Calculated properties

When Ca2PdCu4As3 in P-4m2 is calculated with DFT (r2SCAN), the unscreened Drude plasma energy is 3.41 eV, the minimum principal-axis bare plasma energy ħω_p,min is 1.69 eV, the energy of the lowest-lying plasmon is 14.62 eV, the total solar absorptance of an opaque surface is 51 %, the luminous transmittance of a 10 nm thick film is 30 % and the width of the hyperbolic frequency range is 0.05 eV. When Sr4Zr3O10 in Pbca is calculated with DFT (r2SCAN), the effective mass of holes in the a direction is 4.7 mₑ, the b-axis hole effective mass is 6.8 mₑ and the c-axis hole effective mass is 19 mₑ. When Nb8Pd in Fmmm is calculated with DFT (r2SCAN), the C44 is 52.2 GPa, the C55 is 70.3 GPa and the C66 is 41.4 GPa. We ran DFT (r2SCAN) on La6Cu2Ag in Immm and found that its Bader partial charge averaged over La sites is 0.74 e, its Bader partial charge averaged over Cu sites is -1.36 e and its Bader partial charge averaged over Ag sites is -1.75 e. We ran DFT (r2SCAN) on WRh3 in P63/mmc and found that its W 5d partial density of states at the Fermi level per eV per W atom is 0.40 and its Rh 4d partial density of states at the Fermi level per eV per Rh atom is 0.84. We ran r2SCAN+U on AgCoO3 in P-1 and found that its effective electron mass at 14° to the [10−1] direction is 1.4 mₑ, its effective mass of electrons (14° from the normal to the a–c plane) is 2.2 mₑ and its effective electron mass at 5° to the [101] direction is 2.6 mₑ. We ran DFT (r2SCAN) on Gd2Fe17N3 in R-3m and found that its volume dependence of the magnetic moment, ∂ln m/∂ln V is 0.50 and its inverse volume compressibility is 152 GPa. When Cs2Ge3Br8 in C2/m is calculated with hybrid DFT (HSE06), the calculated energy gap is 3.43 eV. When PbAc2MgO6 in P21/c is calculated with r2SCAN shifted to the HSE06 gap, the n at 589 nm along the indicatrix axis 17° from the crystallographic c axis is 2.11, the n (E ∥ b, λ = 589 nm) is 2.12 and the n (λ = 589 nm, E at 18° to a) is 2.14. We ran r2SCAN+rVV10 on C6H14F2MoN2O4 in C2/c and found that its Bader partial charge averaged over N sites is -1.32 e, its Bader partial charge averaged over H sites is 0.08 e, its Bader partial charge averaged over Mo sites is 2.86 e, its Bader partial charge averaged over C sites is 0.70 e, its Bader partial charge averaged over O sites is -1.06 e and its Bader partial charge averaged over F sites is -0.68 e. When Nb12IrGa3 in Pmmm is calculated with DFT (r2SCAN), the calculated energy gap is 0.00 eV. When Zr3Fe2Si4 in C2/m is calculated with DFT (r2SCAN), the worst-axis resistivity scaling figure of merit ρ0 × λ is 37.0 ×10⁻¹⁶ Ω m². When Bi4Ta2O11 in P-1 is calculated with hybrid DFT (HSE06), the calculated energy gap is 4.07 eV. When Cs2AuZnO in P21/m is calculated with r2SCAN+rVV10, the 2p-projected electron count per O site in the occupied bands is 5.4 and the O 2p-band center vs. EF (occupied states) is -2.66 eV. When Sr2NpZrO6 in C2/m is calculated with r2SCAN+U, the EFG tensor eigenvalue Vzz for Sr is -5.86 ×10²¹ V/m², the electric field gradient asymmetry η at the strontium nucleus is 0.57, the magnitude of the Sr quadrupole coupling constant is 43.2 MHz, the highest Sr NQR frequency is 7.01 MHz, the EFG tensor eigenvalue Vzz for Zr is -2.36 ×10²¹ V/m² and the electric field gradient asymmetry η at the zirconium nucleus is 0.01. We ran DFT (r2SCAN) on LiTlCaF6 in P42nm and found that its Bader partial charge averaged over Li sites is 0.93 e, its Bader partial charge averaged over Tl sites is 1.94 e, its Bader partial charge averaged over Ca sites is 1.69 e and its Bader partial charge averaged over F sites is -0.76 e. When Ag2CdSnSe2S2 in Fmm2 is calculated with r2SCAN+rVV10, the energy separation ΔE to the next valence band is 0.07 eV. When Y2Zn3Si in Pmm2 is calculated with DFT (r2SCAN), the unscreened Drude plasma energy is 4.29 eV, the minimum principal-axis bare plasma energy ħω_p,min is 3.67 eV, the energy of the lowest-lying plasmon is 14.24 eV, the plasmonic quality factor −ε1/ε2 at 633 nm is 0.39, the total solar absorptance of an opaque surface is 44 % and the luminous transmittance of a 10 nm thick film is 46 %. When VNi4Pt in P21/m is calculated with DFT (r2SCAN), the calculated energy gap is 0.00 eV. We ran r2SCAN+rVV10 on C12H10Br2FeN2O6 in P21/c and found that its C44 is 10.7 GPa, its C55 is 8.3 GPa, its C66 is 17.4 GPa, its C15 is 7.4 GPa, its C25 is 5.9 GPa and its C35 is 2.4 GPa. We ran r2SCAN+rVV10 on Sn4SeS5 in C2/m and found that its S 3p-band center vs. EF (occupied states) is -3.41 eV. We ran r2SCAN + spin-orbit coupling on Sr5Al2As6 in Pbam and found that its valence-band spin splitting is 0.00 meV, its valence-band spin-splitting coefficient α is 0.00 eV Å, its spin-orbit-induced spin splitting in the conduction band is 0.00 meV and its linear spin-splitting coefficient of the conduction band is 0.00 eV Å. We ran DFT (r2SCAN) on Mg2FeCoGe2 in Ibam and found that its C44 is 47.1 GPa, its C55 is 50.5 GPa and its C66 is 45.2 GPa. We ran DFT (r2SCAN) on Mg4Pd2Cu in R-3m and found that its R at λ = 450 nm is 59 %, its R at λ = 550 nm is 77 %, its R at λ = 633 nm is 83 % and its R at λ = 650 nm is 83 %.